{"compound": "Cu5Pt4(001) slab", "space_group": "I4/mmm", "system": "thickness t = 7.6 Å", "method": "DFT-PBEsol", "surface energy per unit area [J/m^2]": 2.11}
{"compound": "MgPd2Ga", "space_group": "P4/mmm", "method": "DFT-r2SCAN", "remark": "doubtful", "electronic density of states near the Fermi level (within about 0.4 eV) [states/eV per atom]": 0.344}